Computed values

| Formula | Symmetry | Case | Theory | Remark | Result |
|---|---|---|---|---|---|
| monoclinic ZrO2 | P21/c | Pb_Zr, net magnetization 1 μB (q = -1), 0 μB (q = -2) | HSE | one charge is never the lowest (negative U) | mass-weighted atomic displacement between the relaxed -1 and -2 charge states 1.65 amu^½ Å; maximum atomic displacement between charge states -1 and -2 0.15 Å |
| reaction Rh(Me-amd)(CO)2* → Rh(CH3NC(CH3)NCH2)(CO)2* + H* on Rh(111) precovered with 10.2 H per nm² | - | 1.57 nm² cell, Me-amd: N,N'-dimethylacetamidinate | rev-vdW-DF2 | - | length of the breaking C-H bond in the transition state 1.60 Å; imaginary frequency of the transition state (magnitude, rigid slab) 810 cm-1; net adsorbate charge at the transition state from Bader analysis -0.06 e; zero-point energy contribution to the forward activation barrier -0.18 eV |